Simulation summary

| Crystal | Space group | Method | Result |
|---|---|---|---|
| CuPt3O4 (copper platinum oxide) | Pmmm, no. 47 | DFT-r2SCAN | density ρ 11.93 g/cm3; decomposition energy ΔE_d (compound minus competing phases) 64 meV per atom; cohesive energy 4.56 eV per atom; electronic DOS g(E_F) 0.37 per eV per atom |
| Gd2Cr3O12 (gadolinium chromium oxide) | Fddd, no. 70 | DFT-r2SCAN | density ρ 4.52 g/cm3; decomposition energy ΔE_d (compound minus competing phases) 9 meV per atom; cohesive energy 5.55 eV per atom |